First-principles data

DFT (r2SCAN) run on Re in P63/mmc, free-standing 1.9 nm thick (10-11) film, 18 atomic layers, both faces Re-terminated and cut 0.35 Å above the next layer finished: relaxed d_1,2 (top layer = 1) = 0.313 Å, relaxed d_2,3 (top layer = 1) = 1.731 Å, relaxed d_3,4 (top layer = 1) = 0.277 Å
DFT (r2SCAN) run on Al3Ir in P63/mmc, isolated 0.83 nm thick (10-10) slab, 7-atomic-layer slab with two Al-terminated surfaces finished: relaxed d_1,2 (top layer = 1) = 1.284 Å, relaxed d_2,3 (top layer = 1) = 1.171 Å, relaxed d_3,4 (top layer = 1) = 1.291 Å